Simulation summary

According to r2SCAN+SOC, the (100) surface plane of IrPdSnZn (I-4m2) (10.3 Å film) has a WF of 4.57 eV.
At the GGA-PBEsol level, the (11-20) surface plane of AsBiNa6 (P-6m2) (7.9 Å film) shows a WF of 3.51 eV.
According to vdW-DF2, the (110) surface plane of Al2Co2NiPt (P4mm) (3.9 Å film) (remark: doubtful) has a WF of 4.99 eV.
At the GGA-PBEsol level, the (100) surface plane of PtV7 (I4/mmm) (8.4 Å film) shows a WF of 4.78 eV.
According to HSEsol, the (11-20) surface plane of BaRh2Zn (R-3m) (8.8 Å film) has a WF of 3.28 eV.
At the HSE06 level, the (001) surface plane of rock-salt plutonium monoantimonide (12.3 Å film) shows a WF of 4.27 eV.
At the vdW-DF3-opt1 level, the (001) surface plane of CaIn2Pd (Cmcm) (15.5 Å film) shows a WF of 4.21 eV.
At the GAM level, the (100) surface plane of Ag2Al2La (P4/nmm) (6.6 Å film) shows a WF of 3.43 eV.
At the r2SCAN+rVV10 level, the (110) surface plane of Al2LaY (P4/mmm) (15.5 Å film) shows a WF of 3.05 eV.
According to r²SCAN, the (001) surface plane of Pt12W (Im-3) (3.7 Å film) has a WF of 5.36 eV.
According to GGA-PBEsol, the (100) surface of Ni5Ge (C2/m) (7.4 Å film) has a WF of 4.57 eV.
According to N12, the (110) surface of La3Ni2Si3 (Cmcm) (7.6 Å film) has a WF of 2.67 eV.
According to AM05, the (110) surface plane of CaSr2 (I4/mmm) (8.7 Å film) has a WF of 0.97 eV.
At the GGA-PBEsol level, a film, in (11-20) orientation, of BaLa3 (about 11 Å thick, with Ca for the outermost Ba) shows a WF of 2.91 eV.
At the MS-PBEl level, a two-dimensional crystal of IrNi3Se8 (P-3m1) (1 layer) shows a WF of 5.21 eV.
At the OFR2 level, the (001) surface plane of CrW (Imma) (17.0 Å film) shows a WF of 4.78 eV.
At the vdW-DF level, a film, in (110) orientation, of CuMgPd2 (about 11 Å thick, with Al for the outermost Cu) shows a WF of 4.06 eV.
According to HSE12s+SOC, the (110) surface plane of GaGePt (F-43m) (4.2 Å film) has a WF of 4.67 eV.
At the optB88-vdW level, the (100) surface plane of GaPt2Sc2 (Immm) (4.2 Å film) shows a WF of 4.15 eV.
At the vdW-DF-C09 level, the (010) surface plane of Ag7Au2Ga2 (C2/m) (8.0 Å film) shows a WF of 4.29 eV.
At the HSE06 level, the (110) surface plane of LaPt2Y (Amm2) (10.2 Å film) shows a WF of 3.02 eV.
At the GGA-PBEsol level, V(Se)^0 (site 2 of 2) in a sheet of S2Se4Zr3 (27-atom cell) shows a WF of 5.02 eV.
According to SCAN+rVV10, the (100) surface plane of Pt2ScZn (I-4m2) (5.7 Å film) has a WF of 4.56 eV.
At the LDA level, a film, in (100) orientation, of MgSbZr (about 11 Å thick (on the ordered crystal's own axes), with Zn for the outermost Mg) shows a WF of 3.94 eV.
According to HSE06, the (11-20) surface plane of AgPd (P-6m2) (8.4 Å film) has a WF of 4.46 eV.
According to r2SCAN+rVV10, the (100) surface of CaNi2SiAs (I4mm) (6.0 Å film) has a WF of 3.98 eV.
According to LDA, the (100) surface plane of Al3Sc5 (I4/mmm) (4.3 Å film) has a WF of 3.17 eV.
At the vdW-DF3-opt2 level, the (100) surface plane of orthorhombic molybdenum monoboride (7.8 Å film) shows a WF of 4.69 eV.
At the GGA-PBEsol level, the (100) surface plane of ordered PtGe0.5Sn0.5 (Pmmn) (4.0 Å film) shows a WF of 4.67 eV.
At the PBEsol+SOC level, the (101) surface plane of rutile vanadium dioxide (P4_2/mnm) (4.8 Å film) shows a WF of 5.13 eV. When VO2 (P21/c) is measured, the work function is 4.81 eV.
At the HSE06 level, the (101) surface plane of EuFe2Si2 (I4/mmm) (7.3 Å film) shows a WF of 4.50 eV.
According to HSE06, the (100) surface of RhNiCu2 (I-4m2) (5.5 Å film) (remark: doubtful) has a WF of 4.34 eV.